Computed values

rhombohedral Ca4F10Mn in #166 | r2SCAN+U | B/G: 2.25 | longitudinal sound velocity: 6.58 km s⁻¹ | shear wave velocity: 3.48 km s⁻¹ | average sound velocity: 3.89 km s⁻¹ | Debye temperature T_D: 492 K | κ_min: 1.4 W/m·K